First-principles data

transition state in the aqueous cleavage of the Zr-N bond of Zr(OH)3-NH2 (a cluster model of the oxidised surface of a nitride of Zr) by acid hydrolysis with H3O⁺, 3 further explicit waters, etchant at 1 mol/L, hydrolysis; at this point: Zr-N breaks and H transfer by B3LYP-D4/C-PCM => Zr-N distance (bond to the leaving group) 2.982 Å, magnitude of the imaginary frequency 184 cm-1
reactant complex of the gas-phase ligand exchange Zr(N(CH3)2)4 + Zn(C2H5)2 → Zr(N(CH3)2)3(C2H5) + Zn(N(CH3)2)(C2H5), spin-zero state by ωB97X-D3(BJ) => Zr-N distance (bond that the reaction breaks) 2.10 Å, Zr-N Mayer bond order (bond that the reaction breaks) 0.69, Zn-C distance (bond that the reaction breaks) 2.02 Å, Zn-C Mayer bond order (bond that the reaction breaks) 0.92, Zr-C distance (bond that the reaction forms) 3.12 Å, Zr-C Mayer bond order (bond that the reaction forms) 0.17